Simulation summary

a-HfO2 (6.7 OH/nm²), reaction C8H17S* + H2O → OctSH + OH* at a full inhibitor layer of 1-octanethiol (bound by OctSH + OH* → C8H17S* + H2O; 4.2 per nm²), 1.19 nm² supercell, gas pressure 10 Pa by transition-state theory on HSE06-D3(BJ)//r2SCAN+rVV10 (remark: r2SCAN+rVV10 missed its lab check on layers' densities and losses; one patch of a glass that a learned potential made; the loss may only thin the layer) → log10 of the net rate per site in s⁻¹, ignoring competing reactions (150 °C) 1.9, log10 of the net rate per site in s⁻¹, ignoring competing reactions (250 °C) 1.9, log10 of the net rate per site in s⁻¹, ignoring competing reactions (350 °C) 1.7, log10 of the net rate per site in s⁻¹, ignoring competing reactions (450 °C) 1.5